| Crystal | Case | Method | Remark | Si 2p CLS vs. mean BE inside the Si [eV] |
|---|---|---|---|---|
| model 2 of the SiO2/Si(001) interface | Si atom (bonded to 4 O at 1.61 to 1.63 Å; 4.9 Å into the amorphous SiO2 from the interface) in a stack | r2SCAN ΔSCF on HSE06 geometries | atoms' shifts narrowly missed their lab check; one small model of the interface; the frozen core made Si's shifts 12% too large in test molecules; includes this model's interface dipole | 4.36 |